compound & space group & system & experiment & functional & calculated E$_{gap}$ [eV] \\
\hline
TaPt$_{2}$S$_{3}$Te$_{2}$Se & Cm, #8 & - & - & HSE06+D3(BJ) & 0.00 \\
2H-ZnS & - & +2% biaxial strain in the (10-10) plane, other dimensions held & unstrained ZnS (2H, P63mc): band gap 3.91 eV (2 K, gap at Gamma) & DFT-r2SCAN & 2.53 \\
ordered Ga$_{0.5}$In$_{0.5}$As & R-3m, #166 & - & Ga0.5In0.5As (alloy): band gap 0.8 eV (polycrystal, 100 K, direct, n = 5e16 to 2.5e18 cm-3, photoconductivity) & DFT-r2SCAN & 0.00 \\
Cd$_{4}$Zn$_{2}$Se$_{5}$Te & Cm, #8 & - & - & DFT-r2SCAN & 1.11 \\
TiRuTe & F-43m, #216 & - & - & DFT-HSE06 & 1.70 \\
ordered Mg$_{0.75}$Cd$_{0.25}$Se & P-4m2, #115 & - & - & PBE0-1/3 & 4.13 \\
InAlN2 & P3m1 & at 6 GPa & Al0.5In0.5N (alloy, wurtzite, P63mc): optical gap 2.56 eV (film, sputtered on sapphire, degenerate n-type 10^20-10^21 cm-3, Burstein-Moss shifted) & DFT (LDA) & 1.09 \\
Li$_{2}$TlGaS$_{4}$ & I-4, #82 & on the lattice of Li2TlGaSe4 & - & DFT-HSE06 & 2.46 \\
Li3PO4 & I-42m & - & Li3PO4 (γ, Pnma): band gap 8.0 eV (single crystal) & SCAN+rVV10 & 6.86 \\
Sr$_{2}$Pt$_{2}$InSi & P4mm, #99 & - & - & HSEsol+SOC & 0.00 \\
ordered ZnSe$_{0.75}$Te$_{0.25}$ & Pmm2, #25 & +1.8% shear strain between [100] and [001] & - & DFT-HSE06 & 2.19 \\
LuScB$_{2}$O$_{6}$ & R-3, #148 & -1% uniaxial strain along [0001] & - & CAM-B3LYP & 9.98 \\
CaRh$_{3}$GaGe & P-6m2, #187 & - & - & HISS+SOC & 0.00 \\
Rb$_{2}$Na$_{3}$LiH$_{6}$ & C2, #5 & - & - & DFT-HSE06 & 3.93 \\
Ta$_{3}$Rh$_{5}$ & Amm2, #38 & - & - & DFT-HSE06 & 0.00 \\
InOF & P2$_{1}$/c, #14 & - & - & DFT (LDA) & 0.96 \\
FrLuSe$_{2}$ & R-3m, #166 & +0.8% biaxial strain in the (10-10) plane & - & DFT-HSE06 & 2.60 \\
KAgSe & P6$_{3}$/mmc, #194 & - & - & N12-SX & 0.97 \\
Sr$_{2}$MgSbAs & Cmc2$_{1}$, #36 & - & - & DFT-HSE06 & 1.48 \\
GdSbO$_{4}$ & P2/c, #13 & - & - & r2SCANh & 4.00 \\
MgHf$_{2}$In & C2/m, #12 & - & - & DFT-PBEsol & 0.00 \\
Pb2BiNbO6 & R3 & - & - & r2SCAN+rVV10 & 2.42 \\
KNO3 & R3m & - & - & DFT-PBEsol & 3.02 \\
2H-WTe$_{2}$ & P6$_{3}$/mmc, #194 & +2% uniaxial strain along [0001] & WTe2 (1T'): band gap 0.06 eV (monolayer, film, epitaxial, approximate, spin-orbit gap, STS and ARPES) & rev-vdW-DF2 & 0.81 \\